First-principles data

Calculations on a ferroelectric Pca2_1 Hf₀.₅Zr₀.₅O₂(001) film sandwiched between O-terminated IrO₂(100) electrodes under short-circuit conditions (8 cation planes thick, ordered alloy, rutile IrO2 strained to fit the film, abrupt single-domain model, polarization counted from cubic fluorite, with 1/2 O removed and 1/2 F added for each outermost cation at its top interface, polarized toward the top interface, at the interface that the polarization points away from) with r2SCAN+rVV10 (remark: not checked against measurements; an electrode reconstructed; the film became distorted at an interface; the film reconstructed here) yield an areal density of Hf(film)–O(electrode) contacts of 6.3 per nm², a shortest contact distance between film Hf and electrode O atoms of 2.14 Å, an average contact length d_avg from hafnium in the film to oxygen in the electrode of 2.40 Å, an areal density of Zr(film)–Ir(electrode) contacts of 7.6 per nm², a shortest contact distance between film Zr and electrode Ir atoms of 2.88 Å and an average contact length d_avg from zirconium in the film to iridium in the electrode of 3.38 Å.
With DD-r2SCAN, we obtain for the Sn_Ga-V_Ga complex in ZB GaAs (ground-state structure at each charge state q) a lowest eigenvalue of the elastic dipole tensor in charge state -2, with the Fermi level at the VBM (positive for lattice expansion) of -2.7 eV, an elastic dipole tensor, middle principal component, q = -2, EF at VBM, positive if the defect expands the lattice of -2.0 eV and a highest principal component of the elastic dipole tensor, P_max (charge state -2, Fermi level at the valence band maximum, positive for expansion of the host) of -1.4 eV.
With HSE06, we obtain for C on O's site next to interstitial Na in α-quartz SiO2 in P3221 (charge 0, spin 1/2, about C1 symmetry, nucleus: Na with 4 O at 2.07 to 2.34 Å, part of the defect, 4.84 Å from the atom with the most spin) (remark: the isotropic part lacks core polarization) a principal ²³Na hyperfine coupling constant (smallest in magnitude) of 0.15 MHz, a ²³Na HFC principal value Ai (middle in magnitude) of -0.30 MHz and a ²³Na HFC principal value Ai (largest in magnitude) of -0.35 MHz.
Calculations on S replacing Mo at a ⟨100⟩ dislocation of edge character in Mo in Im3̄m (b = ⟨100⟩, line direction ⟨011⟩, slip plane (011), defect spacing of 8.9 Å along the line) with PBEsol yield a nearest-neighbor distance of S in the bulk of 2.58 Å and a Löwdin atomic charge on S (bulk) of -0.06 e.
With transition-state theory on RPBE//r2SCAN+rVV10, we obtain for the ligand transfer F* + AlH(CH3)2 → H* + AlF(CH3)2, which hands H to a top Al atom (originally bonded to 3 O and 3 F) on fluorinated α-Al₂O₃ (0001) surface with an F coverage of 15.3 nm⁻² (surface unit cell of 1.37 nm²) (remark: r2SCAN+rVV10 missed its lab check on barriers; a lower path may exist) a log10 of the reaction rate per free site (s⁻¹) from the gas at 1 Torr and 150 °C of -25.4, a log10 of the reaction rate per free site (s⁻¹) from the gas at 1 Torr and 250 °C of -20.4 and a log10 of the reaction rate per free site (s⁻¹) from the gas at 1 Torr and 350 °C of -16.9.
Calculations on an In atom (bonded to 6 O; 3.92 Å from the defect) at an O vacancy (charge 0; the missing O was bonded to 2 In, 1 Ga and 1 Zn; nearest metals Zn at 1.7 Å, Ga at 2.0 Å, In at 2.4 Å, In at 2.6 Å and Ga at 3.2 Å) in amorphous 4:1:1 indium-gallium-zinc oxide with LAK on r2SCAN geometries (remark: such values missed their lab check, which had only other elements; a learned potential made the glass) yield a QCC C_Q for In-115 of 135 MHz.
Calculations on an ordered monolayer of the alkyne C8H6 (Ge-H* + R-C≡CH → Ge-CH=CHR*, R = phenyl) on (111)-oriented germanium passivated with one hydrogen atom on each topmost atom (molecules packed at 4.81 per nm², 2 to a cell) with BEEF-vdW on rev-vdW-DF2 geometries (remark: this kind of calculation missed its lab check; such changes were mostly too negative) yield a Φ_coated − Φ_uncoated (step in E_vac at zero band bending) of -1.02 eV.
With PBEsol, we obtain for polar o-Hf₀.₅Zr₀.₅O₂ co-doped with cation-site La (6.25%) and anion-site Cl (3.12%) (zero pressure, one Hf₁₅Zr₁₅La₂O₆₂Cl₂ SQS) (remark: not checked against measurements) a tr(ε∞)/3 of 5.37.